H/Ge(110) at a coverage of one H on every top-layer Ge atom, etch step (*Ge)(*GeH)GeI2 + HI(g) → (*Ge)GeI3 + *GeH2 (HI breaking the Ge-Ge chain bond; once the site has reacted with 1 HI), periodic slab with a lateral area of 1.36 nm² by r2SCAN+rVV10 (remark: not checked against measurements) => E_ads of the reactant (negative if bound) -0.26 eV
zircon-type hafnium(IV) silicate, Fe on the Hf site, spin state with total moment 7 μB for defect charge +1 and 6 μB for defect charge 0, metastable form of the defect at charge 0 by HISS (remark: from an extrapolated curve; such values missed their lab check) => Franck–Condon relaxation energy in charge state +1 after a vertical transition from charge state 0 1.48 eV, HR factor, q = +1, starting at the q = 0 geometry 41